TiSnO4 [No. 119] was studied in AM05, where its energy of mixing from TiO2 and SnO2 in the I41/amd structure equals 51.71 meV/atom.